DFT results

SrNiCuSi (strontium nickel copper silicide) in R3m was studied in SevenNet-0 (machine-learned potential), where its elastic stiffness c44 equals 13.13 GPa, its ν (Hill average) equals 0.337, its longitudinal wave speed c$_{L}$ in a polycrystal equals 4.438 km/s, its S-wave velocity of the polycrystalline material equals 2.203 km/s and its θ$_{D}$^el equals 275.2 K.
Cd$_{3}$InGaO$_{6}$ (cadmium indium gallium oxide) in R3m was studied in MACE-MPA-0+D3(BJ) (machine-learned potential), where its elastic stiffness c44 equals 17.94 GPa and its ν (Hill average) equals 0.400.